Computed values

When a N-on-O substitution adjacent to a W-on-In substitution (N_{O}–W_{In}) in c-indium(III) oxide (charge +2, C1 symmetry, local vibrational mode: the 3rd highest of 6, mostly of atoms other than the defect's N) is calculated with HSE06 at r²SCAN's lattice (remark: its lab check passed, but had no case like this; may lie within the host's longitudinal optical band), the wave number within the harmonic approximation is 653 cm^-1.